DFT results

When the surface reaction CH3C(CH2)OH(ads) + O(ads) → CH3C(CH)OH(ads) + OH(ads) on Ru(0001) is calculated with rev-vdW-DF2, the breaking C-H bond distance at the TS is 1.49 Å, the H-O separation at the saddle point for the nascent bond is 1.29 Å, the magnitude of the imaginary vibrational wavenumber at the saddle point, slab kept rigid is 1564 cm-1, the q_ads(TS), net Bader charge is -1.02 e and the ZPE(TS) − ZPE(reactant state) is -0.15 eV.